{"compound": "Ti3AtCl7", "space_group": "P1", "method": "r2SCAN+U+rVV10", "volume [Å³ per atom]": 26.7}
{"compound": "IrLa8Rh3", "space_group": "Cm", "method": "DFT-r2SCAN", "field gradient Vzz (Ir) [×10²¹ V/m²]": -17.8, "field gradient's asymmetry (Ir)": 0.35, "quadrupole coupling size (Ir) [MHz]": 352, "highest NQR line (Ir) [MHz]": 179}
{"compound": "Al2MnTe4", "space_group": "P-42m", "method": "r2SCAN + spin-orbit coupling", "orbital moments (spins along c, Mn) [μB]": 0.018, "orbital moments (spins along a, Mn) [μB]": 0.030}
{"compound": "Ti5Mn4Ir", "space_group": "P4/mmm", "method": "r2SCAN + spin-orbit coupling", "magnetic anisotropy constant [MJ/m³]": 0.16, "magnetic anisotropy energy [meV per magnetic atom]": 0.034}
{"compound": "monolayer ZrSe2/1T-TaS2 interface", "method": "r2SCAN+rVV10", "change of vacuum level on adding the sheet [eV]": 0.003}
{"compound": "Bi2CaO5", "space_group": "Cmcm", "system": "holes", "method": "HSE06 + spin-orbit coupling", "Seebeck coefficient at 300 K (doping 1e+18 per cm³) [μV/K]": -1, "Seebeck coefficient at 300 K (doping 1e+20 per cm³) [μV/K]": -2, "Seebeck coefficient at 300 K (doping 1e+21 per cm³) [μV/K]": -3}
{"compound": "Bi2Ge2Se5", "space_group": "P-3m1", "system": "holes", "method": "r2SCAN + spin-orbit coupling", "remark": "The undoped crystal's own electrons and holes change the coefficient by 10 μV/K or more up to 10¹⁹ per cm³ at 600 K and up to 10²⁰ at 900 K, and the second set's often at heavier doping and lower temperature too. Those values hang on the gap, and on giving electrons and holes the same relaxation time. r2SCAN usually makes a gap too narrow. HSE06 gives these bands a gap of 0.39 eV", "highest power factor over relaxation time (300 K) [×10¹⁰ W/(m K² s)]": 28, "highest power factor over relaxation time (600 K) [×10¹⁰ W/(m K² s)]": 61, "highest power factor over relaxation time (900 K) [×10¹⁰ W/(m K² s)]": 76}
{"compound": "PtSb2Sr", "space_group": "Cmcm", "method": "r2SCAN+rVV10", "field gradient Vzz (Pt) [×10²¹ V/m²]": 6.37, "field gradient's asymmetry (Pt)": 0.02}
{"compound": "antimony-tellurium-selenium-sulfur glass (24 at.% Sb, 16 at.% Te, 39 at.% Se and 21 at.% S)", "method": "r2SCAN+rVV10", "mean coordination": 2.355, "formation energy [eV/atom]": -0.074}
{"compound": "h-BN", "space_group": "P63/mmc", "system": "Re on B's site, in the growth that favours it most", "method": "r2SCAN+rVV10 with HSE06 band edges", "formation energy with Fermi level in mid gap [eV]": 6.52}
{"compound": "AuGe13Si17P", "space_group": "Pm", "method": "DFT-r2SCAN", "field gradient Vzz (Au) [×10²¹ V/m²]": -25.9, "field gradient's asymmetry (Au)": 0.21, "quadrupole coupling size (Au) [MHz]": 342, "highest NQR line (Au) [MHz]": 172}
{"compound": "Sr6Ir5O15", "space_group": "R32", "method": "r2SCAN shifted to the HSE06 gap", "direct absorption at 589 nm [per μm]": 56}
{"compound": "BeGd2Ir2", "space_group": "Immm", "method": "DFT-r2SCAN", "quadrupole coupling size (Ir) [MHz]": 798, "highest NQR line (Ir) [MHz]": 416}
{"compound": "Ag2GeS2Te", "space_group": "Imm2", "system": "Te-on-Ge antisite defect", "method": "DFT-HSE06", "transition level above valence band (+1/0) [eV]": 0.01, "transition level below conduction band (+1/0) [eV]": 0.97}
{"compound": "HfSe3 on PbI2", "method": "r2SCAN+rVV10 with HSE06 band edges", "electron barrier from the lower sheet into the upper [eV]": -0.313}
{"compound": "GaMnO6Ta", "space_group": "P42nm", "method": "r2SCAN + spin-orbit coupling", "orbital moments (spins along c, Mn) [μB]": -0.016}